When strontium trisulfide (SrS$_3$) (Pc, no. 7) is calculated with DFT-HSE06, the calculated VBM–CBM gap is 2.3 eV. We ran DFT-r2SCAN on Er$_2$FeOs$_3$ (P6$_3$/mmc, no. 194) and found that its cell volume per atom is 17 Å3/atom. We ran DFT-r2SCAN on the (110) surface of Ta2NbIr (Fm-3m) and found that its work function φ is 4.6 eV. When Zr2PdGa3 (Cm) is calculated with DFT-r2SCAN, the bulk elastic modulus is 132 GPa. We ran DFT-PBEsol on the (0001) face of TiGa$_4$C$_4$ (P$\bar{3}$m1, no. 164) and found that its surface energy is 0.5 J/m^2. When Ca$_{16}$BiMo$_{15}$O$_{48}$ (P1, no. 1) is calculated with r2SCAN+U, the density ρ is 5.21 g/cm³ and the energy relative to competing phases is 30 meV/atom. When SrZrSi2O7 (P21/c) is calculated with DFT-HSE06, the calculated VBM–CBM gap is 6.7 eV. We ran DFT-r2SCAN on the (10$\bar{1}$2) face of CuScS$_2$ (P3m1, no. 156) and found that its surface energy is 0.6 J/m^2. When Ca$_3$Mg$_2$Ni$_{13}$ (R$\bar{3}$m, no. 166) is calculated with DFT-r2SCAN, the maximum on-site magnetic moment is 0.55 μ_B, the magnetisation μ$_{0M}$ is 0.22 T, the abs(P(E$_F$)) is 40 % and the energy of the lowest non-ferromagnetic order relative to the ferromagnetic state is 12 meV per magnetic atom. When CaBi$_2$O$_6$ (P$\bar{3}$1m, no. 162) (temperature: 300, carriers: electrons, doping: 19) is calculated with AMSET in r2SCAN with spin-orbit coupling, the electron mobility at 300 K (AMSET) is 76 cm2/V·s, the Seebeck coefficient calculated with AMSET at 300 K and an electron concentration of 10¹⁹ cm⁻³ is -159 μV/K and the AMSET-calculated power factor (PF) at 300 K, maximised over electron concentration is 3.7 μW/(cm K²). When the (011) face of NaYMgWO$_6$ (Pc, no. 7) is calculated with DFT-r2SCAN, the surface energy is 1.4 J/m^2. When BiCu$_3$S$_4$ (I$\bar{4}$2m, no. 121) is calculated with DFT-r2SCAN, the bulk elastic modulus is 75 GPa.